DFT results

r²SCAN run on ScAlB3 (scandium aluminum boride) (space group R-3m) finished: net magnetization = 0.00 μB per atom
PBEsol run on CsCl-type RhHf finished: net magnetization = 0.00 μB per atom
r²SCAN+rVV10 run on Pu-Ni-Sn compound Pu2Ni2Sn (space group P4/mbm) finished: net magnetization = 0.00 μB per atom
r²SCAN run on Mn2GeO4 (space group Pnma) finished: net magnetization = 0.00 μB per atom
r²SCAN0 run on pseudowollastonite-type SrGeO3 (space group C2/c) finished: net magnetization = 0.00 μB per atom
r²SCAN+rVV10 run on Ag-Au compound Ag3Au2 (space group C2/m) finished: net magnetization = 0.00 μB per atom
r²SCAN run on Ag3O4 (silver oxide) (space group P21/c) (remark: the magnetic order is undecided) finished: net magnetization = 0.09 μB per atom
r²SCAN+rVV10 run on Sr4PbAs4 (space group P-43n) finished: net magnetization = 0.00 μB per atom
r²SCAN run on Hf3FeGe3 (space group C2/m) finished: net magnetization = 0.00 μB per atom
r²SCAN run on α-TiY2O5 finished: net magnetization = 0.00 μB per atom
r²SCANh run on GaCuTeS (space group Cc) finished: net magnetization = 0.00 μB per atom
r²SCAN+rVV10 run on InSbS4 (space group P2/m) finished: net magnetization = 0.00 μB per atom
r²SCAN+D4 run on ZnSb4N6H18S7 (space group P-1) finished: net magnetization = 0.00 μB per atom
r²SCAN run on RbInMo6Se6 (rubidium indium molybdenum selenide) (space group P-6) finished: net magnetization = 0.00 μB per atom
HSE06 run on Ga2GeS (space group I-42d) finished: net magnetization = 0.00 μB per atom
r²SCAN run on ZnTi4N3 (zinc titanium nitride) (space group P63/mmc) finished: net magnetization = 0.00 μB per atom
r²SCAN run on Sr2OTe (space group P4/nmm) finished: net magnetization = 0.00 μB per atom
HSE06 run on La2BiO5 (lanthanum bismuth oxide) (space group P21/c) finished: net magnetization = 0.00 μB per atom
r²SCAN run on Mn6GaSnC2 (manganese gallium tin carbide) (space group P4/mmm) finished: net magnetization = 0.00 μB per atom
r²SCAN run on Al2HfO5 (aluminum hafnium oxide) (space group Cmcm) finished: net magnetization = 0.00 μB per atom
r²SCAN run on AgAlCr4Te8 (silver aluminum chromium telluride) (space group F-43m) (remark: the magnetic order is undecided) finished: net magnetization = 0.86 μB per atom
r²SCAN run on Sc2AlH2 (space group P-3m1) finished: net magnetization = 0.00 μB per atom
HSEsol run on Ca3MoO6 (space group P21/c) finished: net magnetization = 0.00 μB per atom
r²SCAN+rVV10 run on AlAs3O6 (space group Cc) finished: net magnetization = 0.00 μB per atom